First-principles data

orthorhombic ordered Ga<sub>1.5</sub>Al<sub>0.5</sub>PN (Pmm2, #25) by optB88-vdW (remark: doubtful: it includes the strain energy of another functional's geometry) -> energy relative to the composition-weighted average of Ga<sub>3</sub>AlN<sub>4</sub> and Ga<sub>3</sub>AlP<sub>4</sub> in their Pmm2 forms 241.6 meV atom⁻¹